crystal, space group, system, method, net spin magnetization summed over all As sites [electrons], net spin magnetization summed over all B sites [electrons], net spin magnetization summed over all Ga sites [electrons]
zinc blende gallium(III) arsenide, F4̄3m, "boron–vacancy defect pair (B_{Ga}–V_{Ga}), -1 charge state, spin-1, near-Cs symmetry", DFT-HSE06, 1.73, 0.01, 0.26